{"formula": "CHNH2(ads) → CNH2(ads) + H(ads) on RuAl(110) with mixed Al/Ru termination", "xc": "harmonic transition-state theory on optB88-vdW//rev-vdW-DF2", "remark": "the same calculation in rev-vdW-DF2 missed its lab check on barriers", "log10(k_f/s⁻¹) at 200 °C": 9.7, "log10(k_f/s⁻¹) at 300 °C": 10.3, "log10(k_f/s⁻¹) at 400 °C": 10.8, "log10 of the backward rate constant in site⁻¹ s⁻¹ at 300 °C and unit coverages": 2.5}
{"formula": "amorphous multicomponent oxide with In, Ga and Zn cations in a mole ratio of 3:2:1", "case": "In atom (bonded to 6 O; 3.30 Å from the defect) at an O vacancy holding two H (charge 0; as two H on metals; the missing O was bonded to 1 In, 1 Ga and 1 Zn; nearest metals Ga at 1.8 Å, Zn at 1.9 Å, In at 2.2 Å, Ga at 3.2 Å and Ga at 3.5 Å)", "xc": "LAK on r2SCAN geometries", "remark": "such values missed their lab check, which had only other elements; a learned potential made the glass; the sign means little, as η is near 1", "¹¹⁵In NQCC (C_Q) [MHz]": -227}
{"formula": "c-BAs", "case": "Zn_{i} migration, path: the lowest for long-range travel, charge +2", "xc": "HSE06 hybrid DFT", "remark": "not checked against measurements", "activation energy for migration [eV]": 1.54, "activation volume for migration (positive when the barrier increases with pressure) [Å³]": 2.8, "dE_m/dε for in-plane biaxial strain, (001) plane (ε > 0 in tension) [meV/%]": -38, "smallest signed change in migration barrier per unit tensile strain over all orientations, uniaxial stress along [110] [meV/%]": -49, "maximum strain derivative of the migration barrier over orientations, uniaxial stress along [110] (tensile strain positive) [meV/%]": 11}
{"formula": "hexagonal GaN", "case": "calcium at the gallium position neighboring zinc at the gallium position, in its lowest form at each charge", "xc": "DD-r2SCAN", "remark": "the pair may not be bound; its two charges lie on unlike sites or axes; not checked against measurements", "transition level ε(−/2−) measured from the VBM [eV]": 1.69, "pressure coefficient of the (-1/-2) charge transition level with respect to the valence band edge [meV/GPa]": 7, "pressure coefficient of the energy separation from the (-1/-2) level up to the CBM [meV/GPa]": 31}